Computed values

ZrO2:Y (Pca2₁, 6.25% cation-site substitution, 1.56% of O sites vacant for charge balance), film orientation (001), biaxial strain 0%, one Zr30Y2O63 SQS, switching path: uniform, via tetragonal / r2SCAN (remark: the same calculation in r2SCAN+rVV10 missed its lab check; real films switch at far lower fields) / E_c,int from the path's maximum slope, forward direction: 7.7 MV/cm / backward-switching intrinsic E_c, from the steepest gradient of the energy–polarization path: 5.3 MV/cm
w-Al0.75Sc0.25N with 12.5% Ti and 4.17% compensating vacancies on the cation sublattice, stress-free, single Al28Sc12Ti6N48 special quasirandom structure, collective polarization reversal through the hexagonal-BN-like intermediate / r2SCAN+rVV10 (remark: this method missed its lab check; real films switch at far lower fields) / E_c,int from the path's maximum slope, forward direction: 5.6 MV/cm / backward-switching intrinsic E_c, from the steepest gradient of the energy–polarization path: 7.5 MV/cm
wurtzite AlN alloyed with Yb at 8.33% of the cation sites, stress-free, single Al44Yb4N48 special quasirandom structure, collective polarization reversal through the hexagonal-BN-like intermediate / r2SCAN+rVV10 (remark: this method missed its lab check; real films switch at far lower fields) / E_c,int from the path's maximum slope, forward direction: 28.0 MV/cm / backward-switching intrinsic E_c, from the steepest gradient of the energy–polarization path: 28.0 MV/cm
wurtzite Al0.75Sc0.25N with Zn on 18.8% of the cation sites and compensating vacancies on 6.25% of the N sites, stress-free, one quasi-random Al27Sc12Zn9N45 cell, uniform polarization reversal through the layered hexagonal structure / PBEsol (remark: the same calculation in r2SCAN+rVV10 missed its lab check; real films switch at far lower fields) / E_c,int from the path's maximum slope, forward direction: 9.8 MV/cm / backward-switching intrinsic E_c, from the steepest gradient of the energy–polarization path: 11.3 MV/cm
polar orthorhombic (Pca21) ZrO2 with Al on 3.12% of the cation sites, Sc on 3.12% of the cation sites and compensating vacancies on 1.56% of the O sites, stress-free, one quasi-random Zr30AlScO63 cell, uniform polarization reversal through the tetragonal structure / r2SCAN (remark: the same calculation in r2SCAN+rVV10 missed its lab check; real films switch at far lower fields) / E_c,int from the path's maximum slope, forward direction: 6.7 MV/cm / backward-switching intrinsic E_c, from the steepest gradient of the energy–polarization path: 3.8 MV/cm
polar orthorhombic ZrO2 with Sn substituting for 12.5% of the cations, unstressed, one Zr28Sn4O64 SQS, uniform polarization inversion, polar → tetragonal → reversed polar / PBEsol (remark: the same calculation in r2SCAN+rVV10 missed its lab check; real films switch at far lower fields) / E_c,int from the path's maximum slope, forward direction: 8.1 MV/cm / backward-switching intrinsic E_c, from the steepest gradient of the energy–polarization path: 10.6 MV/cm
w-Zn0.67Mg0.33O with 12.5% Ga and 6.25% compensating vacancies on the cation sublattice, stress-free, single Zn23Mg16Ga6O48 special quasirandom structure, collective polarization reversal through the hexagonal-BN-like intermediate / PBEsol (remark: the same calculation in r2SCAN+rVV10 missed its lab check; real films switch at far lower fields) / E_c,int from the path's maximum slope, forward direction: 7.6 MV/cm / backward-switching intrinsic E_c, from the steepest gradient of the energy–polarization path: 5.8 MV/cm
ZrO2:Ga (Pca2₁, 6.25% cation-site substitution, 1.56% of O sites vacant for charge balance), zero pressure, single Zr30Ga2O63 SQS realization, uniform (no nucleation or domain walls) switching via Pbcm with through-plane O displacement past the cations / r2SCAN (remark: the same calculation in r2SCAN+rVV10 missed its lab check; real films switch at far lower fields) / E_c,int from the path's maximum slope, forward direction: 15.4 MV/cm / backward-switching intrinsic E_c, from the steepest gradient of the energy–polarization path: 13.2 MV/cm